Computed values

According to MACE-MPA-0 (machine-learned potential), NaCuAsO4 [I-4] has a wavenumber of the lowest-lying optical phonon at the Brillouin zone centre (negative if imaginary) of 80.41 cm⁻¹.